1. the gas-phase reaction SnMe(NMe2)3 → SnMe(NMe2)2 + NMe2: CCSD(T)//PBE0-D3(BJ) (remark: not checked against measurements) bond dissociation enthalpy at 298 K 256.1 kJ/mol
2. pair of neutral Mn atoms in vacuum, most stable electronic state found: scalar-relativistic r²SCAN energy of the next electron configuration found above the lowest (0.9 Å apart) 0.04 eV, energy of the next electron configuration found above the lowest (1 Å apart) 0.05 eV, energy of the next electron configuration found above the lowest (1.1 Å apart) 0.31 eV, energy of the next electron configuration found above the lowest (1.2 Å apart) 0.58 eV, energy of the next electron configuration found above the lowest (1.3 Å apart) 0.74 eV, energy of the next electron configuration found above the lowest (1.4 Å apart) 0.70 eV
3. 6-atom Ta cluster on a free-standing MoS2 monolayer with 1/16 of the top-layer S atoms removed, non-reacted adsorption configuration: r²SCAN+rVV10 (remark: this method missed its lab check; rests on an intact structure that is metastable against reacting with the surface; the flat form isn't level) energy of the heaped or upright form less the flat-lying form -1.76 eV
4. indium gallium zinc oxide [R3m, #160], interstitial Mg, ordered host, defect in charge state +2: HSE06 distance from Mg to O (the nearest O) 2.03 Å, stretching force constant between Mg and O (the nearest O) 3.5 eV/Å², distance from Mg to O (the 2nd to 3rd nearest O) 2.04 Å, stretching force constant between Mg and O (the 2nd to 3rd nearest O) 3.2 eV/Å², distance from Mg to O (the 4th to 6th nearest O) 2.28 Å, stretching force constant between Mg and O (the 4th to 6th nearest O) -0.9 eV/Å²
5. diamond cubic silicon [Fd-3m, #227], defect pair of a substitutional Zn impurity and interstitial Li, charge -1, C3v symmetry, atom: the defect's Li, with 1 Zn and 9 Si as neighbours: HSE06 at r²SCAN's lattice single-atom (Einstein) wavenumber (stiffest axis, with all other atoms held, 64-site cell, one k-point) 431 cm-1
6. 4H-SiC(000-1) with all other sites capped by H, reaction PH2* → PH* + H* (decomposition of an adsorbed fragment; the group's H moves to a surface C atom that is two bonds from its site) at two neighbouring top atoms (C-PH2 and bare C), 0.98 nm² supercell: r²SCAN+rVV10 zero-point correction to the activation barrier -0.10 eV, zero-point correction to the reaction energy 0.03 eV
7. gas-phase reaction Al(CH3CH(CH2)CH3)2(MeCp) → Al(CH3CH(CH2)CH3)(CH3CHCH2)(MeCp) + CH3: a collision-limit estimate on PBE0-D3(BJ) with Lindemann falloff (remark: not checked against measurements) log10 of an upper bound on the rate constant in s⁻¹ (300 °C, in 100 Pa of N2) -10.0
8. splitting of CHCOH* into co-products COH* and CH* on the (111) face of nickel: r²SCAN+rVV10//rev-vdW-DF2 (remark: not checked against measurements) reaction energy (each species adsorbed separately) 0.20 eV